First-principles data

Formula & Case & Method & Remark & Total energy minus that of the polar structure [meV per 5-atom cell] \\
\hline
an α-In2Se3-type monolayer of In2S3 & at +2% biaxial strain, in a form with sixfold metals and the middle anion centred (AbCaB), on the polar form's lattice & HSE06 on r2SCAN+rVV10 geometries & not checked against measurements & 221.27 \\
an α-In2Se3-type monolayer of Ga2S3 & in a form that is polar, but stacked as AbBaC, on the polar form's lattice & DFT-LDA & not checked against measurements & 8.45 \\
single-layer Ga2Se3 with an α-In2Se3-type structure & at -2% biaxial strain, in a form with sixfold metals and the middle anion centred (AbCaB), on the polar form's lattice & r2SCAN+rVV10 & not checked against measurements & 374.23 \\
monolayer α-In2Se3 & in a form with sixfold metals and the middle anion moved along a lattice vector, on its own relaxed lattice & DFT-LDA & not checked against measurements & -44.20 \\